[Boltzmann equation in r²SCAN+U] tetragonal MoO₂F in No. 87, temperature: 300: mode-averaged phonon linewidth normalized by frequency at room temperature in r2SCAN with a Hubbard U correction = 2.4 %, relative contribution of phonon coherences to the lattice thermal conductivity at room temperature (BTE, r2SCAN+U) = 7.63 %
[Boltzmann equation in r²SCAN+U] Ag2BiNi2(AsO4)3 in I41/acd, temperature: 300: mode-averaged phonon linewidth normalized by frequency at room temperature in r2SCAN with a Hubbard U correction = 3.2 %, proportion of κ_lat carried by intermode tunnelling at room temperature calculated with r2SCAN+U = 37 %
[Boltzmann equation in r²SCAN+U] monoclinic CsCoMn₂O₆ in No. 12, temperature: 300: mode-averaged phonon linewidth normalized by frequency at room temperature in r2SCAN with a Hubbard U correction = 0.7 %, relative contribution of phonon coherences to the lattice thermal conductivity at room temperature (BTE, r2SCAN+U) = 0.91 %
[Boltzmann equation in r²SCAN+U] orthorhombic Fe₃Ge₂O₈ in No. 58, temperature: 300: mode-averaged phonon linewidth normalized by frequency at room temperature in r2SCAN with a Hubbard U correction = 1.7 %, relative contribution of phonon coherences to the lattice thermal conductivity at room temperature (BTE, r2SCAN+U) = 4.96 %
[Boltzmann equation in r²SCAN+U] rhombohedral Cs₇TlNi₈Cr₁₂O₄₈ in No. 146, temperature: 300: mode-averaged phonon linewidth normalized by frequency at room temperature in r2SCAN with a Hubbard U correction = 3.3 %, proportion of κ_lat carried by intermode tunnelling at room temperature calculated with r2SCAN+U = 55 %
[Boltzmann equation in r²SCAN+U] rhombohedral Cu₂Ta₄O₁₁ in No. 167: mode-averaged phonon linewidth normalized by frequency at room temperature in r2SCAN with a Hubbard U correction = 22.4 %
[Boltzmann equation in r²SCAN+U] orthorhombic BaCu₂O₄ in No. 62, temperature: 300: mode-averaged phonon linewidth normalized by frequency at room temperature in r2SCAN with a Hubbard U correction = 1.8 %, relative contribution of phonon coherences to the lattice thermal conductivity at room temperature (BTE, r2SCAN+U) = 7.14 %
[Boltzmann equation in r²SCAN+U] trigonal Sr₄HgMn₂O₉ in No. 150, temperature: 300: mode-averaged phonon linewidth normalized by frequency at room temperature in r2SCAN with a Hubbard U correction = 2.8 %, relative contribution of phonon coherences to the lattice thermal conductivity at room temperature (BTE, r2SCAN+U) = 26.43 %